First-principles data

crystal & space group & system & functional & remark & result \\
\hline
CO2/a-HfO2 with 6.7 surface OH groups per nm² & - & coverage 0.84 per nm², intact & r2SCAN+rVV10 & not checked against measurements; one small patch, and a learned potential made the glass; at best metastable, as a reacted form is lower in r2SCAN+rVV10 & adsorption energy (negative if bound) -0.49 eV \\
gaseous CH3OO & - & name: methylperoxyl radical & ωB97M-V//ωB97X-D3(BJ) & - & O 2p share of the orbital emptied by vertical ionization 92 %; root-mean-square radius of the orbital emptied by vertical ionization 1.1 Å \\
β-Si3N4 & P63/m & Ta on Si's site, charge +1, no free-carrier scattering, 1e20 defects/cm³, averaged over directions & r2SCAN + T-matrix and Boltzmann transport & this method missed its lab check on dopants that give free carriers; the defect's scattering is probably a little low; this method makes the pure crystal's conductivity far too high & added thermal resistivity at 300 K 12 m K/kW \\
O adatom on Ru(0001) precovered with 10.1 O atoms per nm² & - & 1.59 nm² cell & RPBE//rev-vdW-DF2 & the same calculation in rev-vdW-DF2 missed its lab check on clean surfaces & formation energy (against H2O(g) and H2(g)) 0.60 eV \\
amorphous SiO2 with one OH group to six Si (modelled as Si36O75H6) & - & one H2O molecule, at one cell's bottleneck, in a ring of 12 Si and 12 O atoms, centred 2.13 Å from the nearest atom of the undisturbed glass, closest contact H to O 1.93 Å, at the transition state & r2SCAN+rVV10 & the glass is a bond-switching model; a lower path may be missing & harmonic wavenumber of the guest with the glass held still (highest mode) 3790 cm-1; harmonic wavenumber of the guest with the glass held still (2nd highest mode) 3700 cm-1; harmonic wavenumber of the guest with the glass held still (3rd highest mode) 1610 cm-1; harmonic wavenumber of the guest with the glass held still (4th highest mode) 550 cm-1; harmonic wavenumber of the guest with the glass held still (5th highest mode) 520 cm-1; harmonic wavenumber of the guest with the glass held still (6th highest mode) 420 cm-1 \\
reaction Ti(CH3)2Cp2* → Ti(CH2)(CH3)Cp2* + H* on Si-terminated C49-TiSi2(021) (axes a < c < b) & - & - & harmonic transition-state theory on r2SCAN+rVV10//rev-vdW-DF2 & the same calculation in rev-vdW-DF2 missed its lab check on barriers & log10 of the forward rate constant in s⁻¹ (200 °C) 0.5; log10 of the forward rate constant in s⁻¹ (300 °C) 2.6; log10 of the forward rate constant in s⁻¹ (400 °C) 4.2; log10 of the backward rate constant in s⁻¹ (300 °C, per site at unit coverages) -2.6; log10 of the reaction probability per collision from the gas (300 °C) -3.7 \\
amorphous multicomponent oxide with In, Ga and Zn cations in a mole ratio of 2:1:2 & - & Ga atom (neighbours O at 1.85, 1.87, 1.94, 1.98 and 1.98 Å; nearest metal Ga at 2.81 Å; 2.54 Å from the defect) at interstitial H (charge +1; as a hydroxyl; nearest metals Ga at 2.3 Å, Ga at 2.5 Å, Zn at 2.7 Å, Ga at 3.3 Å and In at 3.3 Å) & r2SCAN ΔSCF & not checked against measurements; a learned potential made the glass; includes a lasting rearrangement of the glass; without the cell's charged background, about 0.2 eV higher per unit of positive charge & core-level Ga 2p binding-energy shift (relative to its element's mean in the defect-free film) -0.02 eV \\
silicon (Si) & - & point defect Au_Si, charge 0, spin 1/2, about C1 symmetry, nucleus: Si with 3 Si at 2.30 to 2.39 Å and 1 Au at 2.41 Å, 3.82 Å from the atom with the most spin & r2SCAN on HSE06 geometries & not the lowest state that a search found; the ground state is unsure; rough, as it's sensitive to the k-mesh; the isotropic part lacks core polarization & isotropic ²⁹Si hyperfine coupling a 50.2 MHz; axial ²⁹Si hyperfine coupling b (A∥ = a + 2b) 9.34 MHz \\